{"formula": "Cl5 N1 Y4", "sg": "C2/m, No. 12", "xc": "r²SCAN", "E(first peak) − E(first inflection) [eV]": 0.5}
{"formula": "CaCrP2O7", "sg": "P-1", "xc": "r²SCAN", "E(first peak) − E(first inflection) [eV]": 2.6}